DFT results

Formula  Symmetry  Theory  Remark  Conduction-band effective mass [m_e]
tetragonal Na2Ca2SbBi  P4mm  r2SCAN meta-GGA  -  0.46
orthorhombic InGaAlAs3  C2221  r2SCAN meta-GGA  -  0.07
orthorhombic Ba2TiOS3  Immm  r2SCAN meta-GGA  doubtful  1.06
tetragonal Cu2ScAlS4  I-42m  HSE06 hybrid DFT  -  1.13
orthorhombic Nb2S5  Fdd2  r2SCAN meta-GGA  doubtful: this method may have relaxed the cell to another structure than the given one  8.18
Na2YScSe4  P2/m  DFT (PBEsol)  doubtful  0.59
orthorhombic Sr4SeS3  Cmmm  HISS+SOC  doubtful  0.39
orthorhombic Pb3ZnSTe3  Amm2  MS1  -  0.21
monoclinic RbTl2TaO4  Cm  r2SCAN meta-GGA  -  0.79
orthorhombic Al5PAs2Sb2  Imm2  r2SCAN meta-GGA  -  0.35
tetragonal Na4H3F  I4/mmm  r2SCAN meta-GGA  -  0.55
orthorhombic SrGe4Se5  Immm  OFR2  -  0.14
orthorhombic MgAl2Se4  Cccm  TPSS  -  0.19
InAlSe2  C2/c  r2SCAN+rVV10  -  0.23
hexagonal SrHOBr  P63mc  rMGGAC  -  0.40
orthorhombic SnSi4C5  Imm2  r2SCAN meta-GGA  -  0.29